## BaAgBi in P6_3/mmc, K_Ba, 1 in 8
r2SCAN results
ΔE_sub: 1.61 eV

## AlInN2 in Cm, P_N (site 3 of 4), 1 in 16
r2SCAN results
ΔE_sub: 2.20 eV

## cubic AlN in F-43m, Fe_Al, 1 in 27
PET-OMat-S (machine-learned potential) results
ΔE_sub: 4.10 eV

## Nb2W2MoS10, Sb_S (site 4 of 5) in a sheet, 1 in 20
LDA results
remark: doubtful: it includes the strain energy of another functional's geometry
ΔE_sub: 2.72 eV

## α-ThSi2-type LaSi2 in I41/amd, Ga substituting for Si, 1 in 20
PET-OMAD-S (machine-learned potential) results
ΔE_sub: -0.32 eV

## Sc2CdS4 in I4_1/amd, Zn_Cd, 1 in 4
PBEsol results
ΔE_sub: -0.19 eV

## ThPd in Pnma, Ag_Pd, 1 in 16
r2SCAN results
ΔE_sub: 1.52 eV

## PdNiGeSi in Pmc2_1, Cu_Ni, 1 in 8
SevenNet-0 (machine-learned potential) results
ΔE_sub: 0.81 eV

## Si-XII, Sb_Si (site 2 of 2), 1 in 32
PET-OMat-S (machine-learned potential) results
ΔE_sub: 0.57 eV

## Pd2Si in P31m, Ge substituting for Si (site 2 of 2), 1 in 9
PET-MAD-S 1.6 (machine-learned potential) results
ΔE_sub: 0.70 eV

## AlIn3N4 in P-43m, Cd substituting for Al, 1 in 4
WC results
remark: doubtful: it includes the strain energy of another functional's geometry
ΔE_sub: 4.90 eV

## Cd2SeSO8 in Pm, In_Cd (site 2 of 2), 1 in 4
PBE results
remark: doubtful
ΔE_sub: 0.55 eV